* GaN, nearest-neighbor In_Ga–F_i pair, Cs-symmetric defect, net charge -1: HSE06 at r2SCAN's lattice (remark: further local modes may be missing) average distance between the defect F atom and 3 neighboring Ga atoms 2.005 angstrom